Calculated properties

1. reduced-density amorphous InGaZnO₄ (ρ = 5.24 g cm⁻³), O atom (bonded to 3 In; to 3 In and 1 Zn without the defect; 3.31 Å from the defect) at an O vacancy holding one H (charge +1; as H on metal; the missing O was bonded to 2 Ga and 1 Zn; nearest metals Ga at 1.8 Å, Ga at 2.1 Å, Zn at 2.7 Å, In at 3.6 Å and In at 3.9 Å): HSE06 on r2SCAN geometries (remark: such values missed their lab check; a learned potential made the glass) quadrupole coupling C_Q of ¹⁷O 5.19 MHz